Simulation summary

r²SCAN+rVV10 gives the reaction O-AlEt2* → O-Al(CH2CH2)* + C2H6 (hydrogen transfer between ligands; following O-H* + AlEt3 → O-AlEt2* + C2H6; the grafted Al is bonded to one O and one OH of the surface) on SiO$_2$(101) surface (α-cristobalite) bearing 4.9 OH/nm² as single silanols (1.63 nm² simulation cell) a d(H–C) at the TS (bond formed) of 1.36 angstrom, a d(Al–C) at the TS (bond formed) of 2.06 angstrom, a d(C–H) at the TS (bond cleaved) of 1.68 angstrom, a d(Al–C) at the TS (bond cleaved) of 2.27 angstrom and a lower limit of the transition-state imaginary frequency of 1208 cm^-1.